Q: What does HSE06 at r2SCAN's lattice give for interstitial F in InGaZnO4 (indium gallium zinc oxide) [P2/m, no. 10] (row-type Ga/Zn arrangement, net charge: -1, defect symmetry: Cs)?
A: The bond length r(F–Ga) in the defect centre is 1.958 angstrom.